First-principles data

Formula	Functional	Remark	Reaction threshold energy from thermochemistry at 0 K [eV]
gas-phase DEA reaction CBrI₂ + e⁻ → CI₂⁻ + Br	ωB97M-V//ωB97X-D3(BJ)	not checked against measurements	0.24